{"formula": "SiH3(NiPr2) on fluorinated monoclinic HfO2(001) with F_br at 7.6 nm⁻²", "case": "intact molecule, surface coverage 0.95 nm^-2", "xc": "RPBE-D3//r²SCAN+rVV10", "remark": "not checked against measurements; one of several forms of this termination; the surface is metastable, as it has a lower form", "adsorption energy (negative if bound) [eV]": -0.84}
{"formula": "B2H6 adsorbed on amorphous Al2O3 with 7.2 OH per nm²", "case": "coverage 0.90 per nm², intact", "xc": "rev-vdW-DF2//r²SCAN+rVV10", "remark": "not checked against measurements; one small patch, and a learned potential made the glass; the surface is metastable, as it has a lower form; at best metastable, as a reacted form is lower in r2SCAN+rVV10", "adsorption energy (negative if bound) [eV]": -0.45}
{"formula": "HCHO on the fully Si–H terminated Si(111) surface", "case": "intact molecule, surface coverage 0.87 nm^-2", "xc": "r²SCAN+rVV10", "remark": "not checked against measurements", "adsorption energy (negative if bound) [eV]": -0.15}
{"formula": "benzene adsorbed on amorphous SiO2 with 4.1 OH per nm²", "case": "intact molecule, surface coverage 0.69 nm^-2", "xc": "rev-vdW-DF2//r²SCAN+rVV10", "remark": "the same calculation in r2SCAN+rVV10 missed its lab check; one small patch, and a learned potential made the glass; the surface is metastable, as it has a lower form", "adsorption energy (negative if bound) [eV]": -0.61}
{"formula": "HNMe2 adsorbed on amorphous Si3N4 with 4.3 NH2 and 4.3 NH per nm²", "case": "intact molecule, surface coverage 0.86 nm^-2", "xc": "ωB97M-V//r²SCAN+rVV10", "remark": "not checked against measurements; one small patch, and a learned potential made the glass; the surface is metastable, as it has a lower form", "adsorption energy (negative if bound) [eV]": -0.80}
{"formula": "MoO2F on the (321) surface of molybdenum", "xc": "optB88-vdW//rev-vdW-DF2", "remark": "the same calculation in rev-vdW-DF2 missed its lab check", "adsorption energy E_ads (negative = bound) [eV]": -6.14, "ΔE_f [Mo(s), HF(g), H2O(g), H2(g) reference] [eV]": -4.61}
{"formula": "AlMe2Cl adsorbed on fluorinated rutile TiO2(110), with 5.2 terminal F and 5.2 bridging F per nm²", "case": "intact molecule, surface coverage 0.87 nm^-2", "xc": "HSE06-D3//r²SCAN+rVV10", "remark": "not checked against measurements; its spin isn't that in which it was relaxed; the program warned about an electronic state; the gap nearly closes, so it's sensitive to the cell and method; depends on the slab's thickness; counts from the monomer, though the vapour can be largely dimers; the surface is metastable, as it has a lower form; at best metastable, as a reacted form is lower in r2SCAN+rVV10", "adsorption energy (negative if bound) [eV]": -0.88}
{"formula": "SiH2Cl2 adsorbed on the Si-precovered (2.6 nm⁻²), Ni/Si-terminated (111) surface of NiSi", "case": "supercell area of 1.16 nm²", "xc": "r²SCAN+rVV10//rev-vdW-DF2", "remark": "the same calculation in rev-vdW-DF2 missed its lab check on clean surfaces", "adsorption energy E_ads (negative = bound) [eV]": -0.40, "change in adsorption energy relative to the clean surface (positive = weaker binding) [eV]": 0.02}
{"formula": "Ru(CH2CHCHCH2)(PhEt) adsorbed on Ru(0001) precovered with 10.1 H per nm²", "case": "1.59 nm² cell, PhEt: ethylbenzene", "xc": "r²SCAN+rVV10//rev-vdW-DF2", "remark": "the same calculation in rev-vdW-DF2 missed its lab check on clean surfaces; the search may have missed a lower arrangement of the layer", "adsorption energy E_ads (negative = bound) [eV]": -3.29, "change in adsorption energy relative to the clean surface (positive = weaker binding) [eV]": 0.63}